Simulation summary

Formula; System; Functional; Average distance between the defect N and its 4 neighbouring Ga atoms in a supercell of 64 lattice sites sampled at a single k-point [angstrom]
zinc blende gallium phosphide; sulfur on the phosphorus site neighboring nitrogen on the phosphorus site, charge +1, Cs symmetry; HSE06 at r2SCAN's lattice; 2.060